compound	space group	case	functional	result
Ga2SeS	P3m1	+1% uniaxial strain along [11-20]	PBE+D3(BJ)	cell parameter a 3.697 Å; c 31.18 Å; density 4.480 g/cm³; average nearest-neighbour interatomic distance 2.417 Å; shortest S–neighbor distance in the first coordination shell 2.378 Å; maximum distance from S to its first-shell neighbors 2.387 Å
TlLiNiF4	I4mm	-	DFT (PBEsol)	formation energy -1.9 eV atom⁻¹
ZnAuSc	Cmcm	-	AM05	N(E) within ~0.2 eV of E_F 0.406 states/eV per atom
LaY5Ta2O14	C2/m	-	SevenNet-l3i5 (machine-learned potential)	formation energy -3.4 eV atom⁻¹